DFT results

SrCaMnSe3 (space group Cmcm, no. 63), Ag(Mn) center, substitution level 1/6
functional: DFT-HSE06
remark: not the ground state
computed maximum gap around the Fermi energy: 2.031 eV
computed electronic gap between occupied and empty levels: 0.000 eV
net μ_spin per cell: 24 Bohr magnetons
largest local spin magnetic moment μ_spin: 4.391 Bohr magnetons

LiAgAl2Se4 (space group I-4, no. 82)
functional: DFT-r2SCAN
cell volume per atom: 24.0 A^3/atom

SnSi3CGe3 (space group Pmm2), neutral Ge vacancy (next to 2 Si and 2 Sn), 32-atom cell, from the pure elements
functional: DFT-r2SCAN
defect formation enthalpy ΔHf: 0.51 eV

AgZn4 (space group C2/m, no. 12), (1 1 0) face, slab thickness = 10.5 Å
functional: DFT-HSE06
computed energy gap: 0.00 eV

Sr3Al2Si2 (space group Immm, no. 71), Sn(Si) center, with 25% tin
functional: DFT-HSE06
D(E) averaged from about 0.4 eV below to about 0.4 eV above EF: 0.254 states/eV per atom

ordered Hf0.6Ti0.4Se1.8Te0.2 (space group P3m1, no. 156), Ta(Hf) center (site 1 of 3), substitution level 1/9
functional: rVV10
energy of substitution: 1.88 eV

Mg2PtGaO6 (space group R3, no. 146), Ga(Pt) (q = 0) center, 40-site supercell, all Δμ = 0 relative to the elemental phases
functional: DFT-r2SCAN
defect formation enthalpy ΔHf: -1.79 eV

Mg3LaRh8 (space group Cm), neutral Mg-on-Rh antisite (site 2 of 4), 36-atom cell
functional: r2SCAN+SOC
D(E) averaged from about 0.4 eV below to about 0.4 eV above EF: 0.779 states/eV per atom

ordered CoGe0.625Si0.375 (space group R3, no. 146), Si(Ge) (q = 0) center (site 3 of 3), 32-site supercell, all Δμ = 0 relative to the elemental phases
functional: DFT-PBEsol
defect formation enthalpy ΔHf: -0.83 eV

MgLaY (space group I4mm)
functional: DFT-PBEsol
Debye temperature derived from elastic moduli: 216.2 K

NbCo4Ni (space group F-43m), neutral Ni vacancy, 24-atom cell, from the pure elements
functional: DFT-r2SCAN
defect formation enthalpy ΔHf: 1.97 eV

Be4B (space group P4/nmm, no. 129), (1 0 0) face, slab thickness = 8.3 Å
functional: DFT-r2SCAN
average nearest-neighbour interatomic distance: 1.958 Å
slab thickness d between the centres of the outermost atoms: 7.049 Å
minimum interatomic distance: 1.882 Å

CaGeO3 wollastonite (space group P-1), Cd substituting for Ge (site 2 of 3), 1 in 6
functional: r2SCAN0
remark: doubtful
computed maximum gap around the Fermi energy: 3.564 eV

HfZr2Fe2Co7 (space group C2, no. 5)
functional: DFT-r2SCAN
D(E) averaged from about 0.4 eV below to about 0.4 eV above EF: 0.911 states/eV per atom
spin polarization near EF: -44.23 %
largest local spin magnetic moment μ_spin: 2.638 Bohr magnetons
ΔE_mix vs. R-3m HfZr2Co9 and R-3m HfZr2Fe9: -112.7 meV/atom

Sb2Se3 (space group P21/m), (010) surface, 8.0 Å film
functional: HISS
computed energy gap: 2.05 eV
observed: bulk Sb2Se3 (orthorhombic, Pnma): band gap = 1.2 eV (0 K, approximate)

Ta4Mo, (100) film, about 11 Å thick ({210} on the underlying cubic axes), with Ni for the outermost Ta
functional: vdW-DF2
computed energy gap: 0.00 eV